Simulation summary

r2SCAN with half a core hole gives an O atom (neighbours Ga at 1.92 Å (which has 6 O), In at 2.10 Å (6 O), In at 2.12 Å (6 O)) in glassy InGaZnO₄ (pristine structure from quench run 6, 1 eV line broadening, absolute energy scale set by the measured peak of ZnO) (remark: such values missed their lab check; a learned potential made the glass) an E_onset (O K-edge, σ = 0.25 Mb) of 531.66 eV, an O K-edge absorption centroid position in the 528–548 eV window of 538.66 eV, a position of the 1st of 2 absorption peaks at the O K edge of 533.6 eV and an O K-edge NEXAFS peak energy (2nd peak out of 2) of 538.3 eV.